Bis(ethylcyclopentadienyl)ruthenium adsorbed on a full inhibitor layer of HCOOH (bound by HCOOH + OH* → CHO2* + H2O; 4.1 per nm²) on amorphous SiO<sub>2</sub> with 4.1 OH/nm² (lateral cell area: 1.45 nm²) was studied in transition-state theory on ωB97M-V//r2SCAN+rVV10 (remark: not checked against measurements; one patch of a glass that a learned potential made; the slab has a lower form; with estimated vibrations), where its molecular desorption activation energy from the local Arrhenius slope at 250 °C equals 0.83 eV, its log10 of the rate constant for non-dissociative desorption in s⁻¹ at 150 °C equals 8.3, its log10 of the rate constant for non-dissociative desorption in s⁻¹ at 250 °C equals 10.2 and its log10 of the rate constant for non-dissociative desorption in s⁻¹ at 350 °C equals 11.5.